First-principles data

DD-PBE0 on HSE06 geometries predicts that a Nb-on-Si substitution in 4H-carborundum (4H polytype, charge 0, spin 1/2, on the quasi-cubic site of Si, about C1 symmetry, nucleus: Si with 4 C at 1.86 to 1.91 Å, 3.03 Å from the atom with the most spin) (remark: not fully relaxed; the isotropic part lacks core polarization) has an isotropic ²⁹Si hyperfine coupling a of -61.3 MHz and an axial ²⁹Si hyperfine coupling b (A∥ = a + 2b) of -1.66 MHz.